compound & symmetry & case & theory & theoretical Eg [eV] \\
\hline
Au2 Ga2 S1 Se3 & C2, No. 5 & - & HSEsol & 1.2 \\
Ti2Cd & I4/mmm & on the lattice of Ti2Zn & HSE06 & 0.0 \\